DFT results

amorphous InGaZnO4 of low density (4.75 g/cm³), O atom (bonded to 1 In, 1 Ga and 1 Zn; 2.84 Å from the defect) at an O vacancy (charge +2; the missing O was bonded to 2 In and 1 Ga; nearest metals In at 1.9 Å, In at 2.5 Å, Ga at 2.7 Å, Ga at 3.4 Å and In at 3.8 Å)
functional: HSE06 on r2SCAN geometries
remark: such values missed their lab check; a learned potential made the glass
C_Q(¹⁷O): 6.60 MHz